DFT results

r2SCAN gives the cesium copper vanadium selenide CsCu2VSe4 (space group Pma2, orthorhombic) a calculated direct band gap of 1.24 eV. a learned potential, in random cells that it relaxed and DFT didn't predicts that the lithium cobalt tin oxide Li2CoSnO4 (space group P2/c, monoclinic) (pair: Co Li) has a MLIP ordering energy (MLIP-relaxed cells, no DFT relaxation) of 20 meV/atom. r²SCAN+rVV10 with independent particles and HSE06's gap, at 800 nm predicts that KZnAs (space group P63/mmc) (gap: HSE06, wavelength: 800, thickness: 500) has a refractive index at a wavelength of 800 nm of 3.13 and a refractive-index anisotropy at 800 nm of 1.194. r2SCAN gives Hf4B2O (space group R-3m, rhombohedral) a B0 of 187 GPa. r2SCAN predicts that the barium platinum chloride BaPtCl4 (space group P42/mmc, tetragonal) has a calculated bandgap energy of 1.90 eV. r²SCANh predicts that TeO2 (tellurium dioxide) (space group P3121, trigonal) has a net magnetization of 0.00 μB per atom. r2SCAN predicts that Zr2Ni3Si4 (space group Cmce) has a calculated bandgap energy of 0.00 eV. r²SCAN+D4 predicts that Ge2Sb2Te3Se2 (space group P-3m1, trigonal) has a calculated direct band gap of 0.72 eV. r²SCAN+rVV10 gives the calcium cadmium sulfide Ca2CdS3 (space group Immm, orthorhombic) a calculated bandgap energy of 2.92 eV. PBE predicts that the titanium osmium silicide TiOsSi (space group P-62m, hexagonal) has a formation energy of -0.71 eV/atom. r2SCAN predicts that the radium barium oxide Ra3BaO4 (space group P-6m2, hexagonal) has an average volume per atom of 22.6 Å^3/atom. r²SCAN+rVV10 predicts that CoSe (cobalt(II) selenide) (space group P63mc, hexagonal) has a net magnetization of 0.00 μB per atom. PBE gives CsKSe (space group Pnma) a net magnetization of 0.00 μB per atom. r2SCAN predicts that Lu2NbO5(OH) (space group P-1, triclinic) has a formation energy of -3.16 eV/atom. r2SCAN gives the potassium barium iron oxide KBaFeO2 (space group P4/nmm, tetragonal) a formation energy of -1.71 eV/atom. r2SCAN gives the magnesium vanadium sulfide MgVS2 (space group R-3m, rhombohedral) a modulus of rigidity of 58 GPa and a Young's modulus of elasticity of 143 GPa.